Within HSE06 on r²SCAN geometries, an O atom (of a hydroxyl; neighbours Ga at 1.92 Å (which has 5 O), Zn at 2.01 Å (4 O), In at 2.50 Å (5 O); H at 0.971 Å; 0.97 Å from the defect) at interstitial H (charge -1; as a hydroxyl; nearest metals Zn at 2.4 Å, Ga at 2.4 Å, Ga at 2.5 Å, In at 2.7 Å and Zn at 2.7 Å) in a-InGaZnO$_4$ model prepared by cooling at 270 K/ps (remark: such values missed their lab check; a learned potential made the glass; the structure isn't a minimum in HSE06; it may ionize in a larger cell; metals trap two of the electrons, and in HSE06 such forms are almost never as stable as charge +1) is found to have an oxygen-17 quadrupolar coupling C_Q of 6.93 MHz and a η (EFG) of 0.71.